- B-doped Si₃Ge (P-4m2, 0.521% of Si sites substituted, 1.9×10²⁰ cm⁻³), ordered alloy, periodic array of neutral dopants, site beside 4 Si, at the undoped r2SCAN lattice, site symmetry -42m, no spin-orbit coupling: TASK on r²SCAN geometries (remark: not checked against measurements; another form is close in energy, and other methods may prefer it) cell volume times rms matrix element of the dopant potential between valence states separated by 0.40 Å⁻¹ and lying 0.08 eV from the band edge 100 eV Å³
- InSb (F-43m) with Be replacing 6.25% of the In atoms (9.0×10²⁰ cm⁻³), periodic array of neutral dopants, at the undoped r2SCAN+rVV10 lattice, no spin-orbit coupling: HSE06 on r²SCAN geometries (remark: not checked against measurements) cell volume times rms matrix element of the dopant potential between valence states separated by 0.68 Å⁻¹ and lying 0.27 eV from the band edge 11 eV Å³
- Zn-doped InAlP₂ (P-4m2, 3.12% of In sites substituted, 3.4×10²⁰ cm⁻³), ordered alloy, periodic array of neutral dopants, at the undoped r2SCAN lattice, no spin-orbit coupling: TASK on r²SCAN geometries (remark: not checked against measurements) cell volume times rms matrix element of the dopant potential between valence states separated by 0.48 Å⁻¹ and lying 0.17 eV from the band edge 130 eV Å³
- Be-doped Ge (Fd-3m, 6.8×10²⁰ cm⁻³, 1.56 at.% substitutional Be), periodic array of neutral dopants, at the undoped r2SCAN lattice, no spin-orbit coupling, conduction band edge taken at L: TASK on r²SCAN geometries (remark: not checked against measurements) cell volume times rms matrix element of the dopant potential between valence states separated by 0.55 Å⁻¹ and lying 0.38 eV from the band edge 71 eV Å³
- crystalline silicon (Fd-3m) doped to 1.5×10²¹ cm⁻³ with substitutional zinc (3.12 atomic percent), periodic array of neutral dopants, at the undoped r2SCAN lattice, no spin-orbit coupling: HSE06 on r²SCAN geometries (remark: not checked against measurements) cell volume times rms matrix element of the dopant potential between valence states separated by 0.82 Å⁻¹ and lying 0.32 eV from the band edge 210 eV Å³
- ZnSe (F-43m) with As on 6.25% of the Se sites (1.4×10²¹ cm⁻³), periodic array of neutral dopants, at the undoped r2SCAN lattice, no spin-orbit coupling: r2SCAN (remark: not checked against measurements) cell volume times rms matrix element of the dopant potential between valence states separated by 0.78 Å⁻¹ and lying 0.21 eV from the band edge 140 eV Å³
- ZnSe (F-43m) with Li replacing 3.12% of the Zn atoms (6.9×10²⁰ cm⁻³), periodic array of neutral dopants, at the undoped r2SCAN lattice, no spin-orbit coupling: HSE06 on r²SCAN geometries (remark: not checked against measurements) cell volume times rms matrix element of the dopant potential between valence states separated by 0.55 Å⁻¹ and lying 0.19 eV from the band edge 5 eV Å³
- Zn-doped AlP (F-43m, 6.25% of Al sites substituted, 1.5×10²¹ cm⁻³), periodic array of neutral dopants, at the undoped r2SCAN lattice, no spin-orbit coupling: LAK on r²SCAN geometries (remark: not checked against measurements) cell volume times rms matrix element of the dopant potential between valence states separated by 0.81 Å⁻¹ and lying 0.16 eV from the band edge 86 eV Å³